Calculated properties

a-SiO2 with a surface fluorine concentration of 4.1 at./nm², etch step (*O)SiF3 + H2O(g) → *OH + SiF3(OH)(g) (H2O breaking the last Si-O back bond; once the site has reacted with 2 HF), scission of the 1.60 Å bond at the Si with starting bonds Si-F 1.56, 1.57, 1.57 Å and Si-O 1.60 Å, in-plane cell area 1.45 nm² by r2SCAN+rVV10 (remark: one patch of a glass that a learned potential made; one site of one small amorphous model; the surface is metastable, as it has a lower form) → Si-O distance at the transition state (a bond that the reaction forms) 1.74 Å, O-H distance at the transition state (a bond that the reaction forms) 1.22 Å, O-H distance at the transition state (a bond that the reaction breaks) 1.21 Å, Si-O distance at the transition state (a bond that the reaction breaks) 1.92 Å, lower bound on the transition state's imaginary frequency 942 cm-1